First-principles data

Task: estimate the optB88-vdW result for Zn-site Al in Sr4Zn in Pm-3m, no. 221 (1 of 8 replaced).
Answer: substitution energy E_sub 0.46 eV

Q: What does HSE give for Nb-site Hf in cation-ordered rock-salt Li3NbO4 (1 of 4 replaced) (remark: doubtful: it includes the strain energy of another functional's geometry)?
A: The substitution energy E_sub is 1.75 eV.

Q: What does r²SCAN give for Hf substituting for Y in MgY2Rh4P3 in C222 (1 in 6)?
A: The substitution energy E_sub is 1.18 eV.

Task: estimate the r²SCAN result for Pt-site Ir (6-fold site) in Y6Pt13Ga4 in Im-3m, no. 229 (1 of 26 replaced).
Answer: substitution energy E_sub 0.67 eV

Q: What does r2SCAN+rVV10 give for a substitutional Se dopant in diamond cubic Sn (1 of 32 replaced)?
A: The substitution energy E_sub is 0.72 eV.

Task: estimate the GGA-PBEsol result for Si-site Nb in orthorhombic ZnSiN2 in Pna2_1, no. 33 (1 of 8 replaced).
Answer: substitution energy E_sub 2.95 eV

Task: estimate the optB88-vdW result for Sb substituting for Se (site 2 of 4) in Ta2WMoSe8 in P-6m2 (1 in 32) (remark: doubtful: it includes the strain energy of another functional's geometry).
Answer: substitution energy E_sub 2.13 eV

Task: estimate the r²SCAN result for S substituting for N in Sr3NBi in Pm-3m (1 in 7).
Answer: substitution energy E_sub -1.87 eV